Simulation summary

an extra Cu atom in amorphous MgAl2O4, charge +1, mean over cells' lowest sites by r2SCAN (remark: a learned potential made the glass) → Bader charge of Cu 0.63 e, net spin moment 0 Bohr magnetons
gas-phase dissociative electron attachment e⁻ + SiHMe3 → SiMe3⁻ + H by B2GP-PLYP-D3(BJ)//ωB97X-D3(BJ) (remark: not checked against measurements) → E_th (thermochemical, 0 K) 3.14 eV
Ga2O3 (amorphous), O atom (bonded to 3 Ga; 3.27 Å from the defect) at an O vacancy (charge +2; the missing O was bonded to 4 Ga; nearest metals Ga at 2.1 Å, Ga at 2.2 Å, Ga at 2.3 Å, Ga at 2.4 Å and Ga at 3.3 Å) by LAK on r2SCAN geometries (remark: such values missed their lab check; a learned potential made the glass) → ¹⁷O QCC (C_Q) 4.96 MHz
CH2C(ads) → CHC(ads) + H(ads) on the Ru(0001) surface by rev-vdW-DF2 → breaking C-H bond distance at the TS 1.48 Å, ν_imag of the transition state (magnitude, slab frozen) 809 cm-1, q_ads(TS), net Bader charge -0.71 e, zero-point vibrational energy correction to the forward reaction barrier -0.18 eV
the reaction SiI3CH3* → SiI2CH3* + I* on Si-terminated tetragonal WSi2(112) by RPBE//rev-vdW-DF2 → transition-state energy referenced to the vapour-phase reactant 0.62 eV
amorphous SiO2 surface bearing 4.1 OH groups per nm², reaction O-H* + MoCl5 → O-MoCl4* + HCl at a full inhibitor layer of tris(dimethylamino)(methyl)silane (bound by SiMe(NMe2)3 + H* → SiC5H15N2* + C2H7N; 1.4 per nm²), less one molecule per cell,, lateral cell area 1.45 nm², under 10 Pa of gas by transition-state theory on rev-vdW-DF2//r2SCAN+rVV10 (remark: not checked against measurements; one patch of a glass that a learned potential made; the slab has a lower form; with estimated vibrations) → Arrhenius activation energy for reaction from the adsorbed state (400 °C) 0.72 eV, log k (base 10, k in s⁻¹) for the surface reaction from the adsorbed state at 400 °C 7.8, log10 of the rate constant of the reverse reaction in s⁻¹ at 400 °C 9.3, −k_B d ln k_des/d(1/T) of the gaseous product at 400 °C 0.23 eV, log10 of the desorption rate constant of the gaseous product in s⁻¹ at 400 °C 12.6, base-10 logarithm of the reactive sticking coefficient, 400 °C -2.5
TiN(111)/Hf0.5Zr0.5O2/TiN(111) heterostructure with an orthorhombic Hf0.5Zr0.5O2 layer, Zr atom (bonded to 5 O at 2.10 to 2.29 Å; 2.5 Å into the orthorhombic Hf0.5Zr0.5O2 from the electrode's outer plane that the polarization points towards) in a stack by LAK ΔSCF on r2SCAN geometries (remark: atoms' shifts narrowly missed their lab check; one small model of the interface; the stack's own moments are left out; a final state screened by an electron from the metal, up to 1 eV under the poorly screened one; the oxide's binding energies are probably too high) → Zr 3d chemical shift with respect to ZrF4 vapour (solid's binding energy from the Fermi level, vapour's from the vacuum level) -10.77 eV
gaseous ZrMe2, name: dimethylzirconium by ωB97M-V//ωB97X-D3(BJ) (remark: a ground state's spin is unsure) → cation relaxation energy (E_relaxed − E_neutral geometry) -0.17 eV, anion relaxation energy (E_relaxed − E_neutral geometry) -0.06 eV
fluorinated wurtzite ZnO(10-10) with 11.9 F/nm², reaction Zn(CH3CN)2* + 2 F* → Zn vacancy + ZnF2(CH3CN)2(g) at a top Zn atom (originally bonded to 4 F and 1 O), A = 1.34 nm² per surface cell by r2SCAN+rVV10 (remark: not checked against measurements; the surface is metastable, as it has a lower form) → desorption energy of the etching product 3.55 eV
one Ne atom on free-standing pristine graphene, at the transition state for passing through by RPBE-D3(0) on r2SCAN+rVV10 geometries (remark: bonds of the sheet break open) → size of the largest atomic moment that opposes the main one (in its PAW sphere) 0.23 μB, size of the largest atomic moment (in its PAW sphere) 0.23 μB
Si(100)-(2×1), with one H on each dimer atom, PH3 adsorbed, 1.18 nm² cell, gas at 10 Pa by transition-state theory on r2SCAN+rVV10 (remark: not checked against measurements) → base-10 logarithm of the equilibrium fractional coverage of the intact adsorbate at 250 °C, without reactions -8.9
EI fragmentation Ge(GeH3)Cl3 + e⁻ → [GeH3]⁺ + GeCl3 + 2e⁻ (gas phase) by PBE0-D3(BJ)//ωB97X-D3(BJ) (remark: not checked against measurements) → E_th (thermochemical, 0 K) 10.83 eV
fluorinated monoclinic ZrO2(-111), with 18.0 F per nm², reaction ZrI* + 3 F* → Zr vacancy + ZrF3I(g) at a top Zr atom (originally bonded to already come out onto the surface, 6.4 Å from its site, and has 6 F), in a rebuilt form of the surface, 1.33 nm² cell by rev-vdW-DF2//r2SCAN+rVV10 (remark: not checked against measurements; the surface has many rebuilt forms, and lower ones may exist; the surface is metastable, as it has a lower form) → desorption energy of the etching product 1.98 eV
a single Ir adatom on Cu(100) under 3% of biaxial tension by r2SCAN+rVV10 → shortest distance to an Cu atom at the most stable adsorption site 2.39 Å, vertical distance above the outermost atom of the clean surface, at the minimum-energy site 1.38 Å, Bader charge q in the most favorable site -0.54 e, unsigned Hirshfeld spin moment of the adatom in its ground-state adsorption site 0.45 Bohr magnetons
adsorbed Mo monomer on clean θ-TaN(0001) (Ta-terminated) by rev-vdW-DF2 (remark: the same calculation in r2SCAN+rVV10 missed its lab check on metal adatoms) → adatom binding energy relative to the free atom (negative = bound) -5.676 eV
gaseous Re(OH)3⁺, quartet, cation of: trihydroxorhenium by B2GP-PLYP-D3(BJ)//ωB97X-D3(BJ) (remark: a ground state's spin is unsure) → ΔE_el(quartet → doublet) 0.11 eV